Calculated properties

K2BaTe (I4/mmm) was studied in r2SCAN+rVV10, where its E_f equals -1.00 eV per atom.

Within vdW-DF-cx, Sb1 Te4 Y2 (R-3m) is found to have an E_f of -0.83 eV per atom.

K2 Li1 O4 V1 (C2/m) was studied in r2SCAN, where its E_f equals -2.45 eV per atom.

Within HSE06, Ba3 In2 O6 (I4/mmm) is found to have an E_f of -2.20 eV per atom.